We ran DFT-r2SCAN on Sr2Zn7F18 [P-1] and found that its Bader partial charge averaged over Sr sites is 1.78 e, its Bader partial charge averaged over Zn sites is 1.51 e and its Bader partial charge averaged over F sites is -0.78 e.